Calculations on the reaction Si2H6* → 2 SiH3* on Mo(110) precovered with 7.1 F per nm² (1.12 nm² cell) with r²SCAN+rVV10//rev-vdW-DF2 (remark: the same calculation in rev-vdW-DF2 missed its lab check on clean surfaces' barriers; the layer rearranges into a higher form than its reference, and a lower one may exist; an adsorbed state may be short-lived; further bonds break past the saddle) yield a reverse activation barrier from the separately adsorbed products of 1.67 eV.